First-principles data

CuGaSe2(110)/AlP(110) was studied in r2SCAN+rVV10, where its W_sep equals 1.70 J/m2, its smallest atom-to-atom distance between the two slabs equals 2.21 Å and its interface dipole barrier equals -0.03 eV.
the AlN(0001)–NbC interface was studied in DFT-r2SCAN, where its specific interface energy γi equals 1.39 J/m2.
the ZnPdF6(0001)/MgBr2(0001) interface was studied in r2SCAN+rVV10 with HSE06 band edges, where its hole barrier from ZnPdF6 into MgBr2 equals -3.08 eV and its electron barrier from MgBr2 into ZnPdF6 equals -4.64 eV.
the IrF3(10-11)/Bi2MgO6(100) interface was studied in r2SCAN+rVV10 with HSE06 band edges, where its hole barrier from IrF3 into Bi2MgO6 equals 0.95 eV and its electron barrier from Bi2MgO6 into IrF3 equals 3.11 eV.
NbB(001)/ZnSnO3(11-20) was studied in r2SCAN+rVV10 (remark: this method failed a lab check: work of separation), where its W_sep equals 3.02 J/m2.
the SrAu2O4(110)/hexagonal BN(0001) interface was studied in r2SCAN+rVV10 with HSE06 band edges, where its hole barrier from SrAu2O4 into BN equals 0.10 eV and its electron barrier from BN into SrAu2O4 equals -2.29 eV.
Within a dielectric-dependent hybrid + spin-orbit coupling, the PbSn0.25Zr0.75O3/BiInO3 heterojunction, coherently strained to (001)-oriented PbSn0.25Zr0.75O3 (remark: this method failed a lab check: barrier for electrons) is found to have an electron barrier from PbSn0.25Zr0.75O3 into BiInO3 of -0.170 eV.
In3Rh on amorphous HfSiO4 was studied in DFT-r2SCAN (remark: a learned potential made the glass; this method failed a lab check: effective work function on HfO₂), where its WF_eff equals 4.271 eV.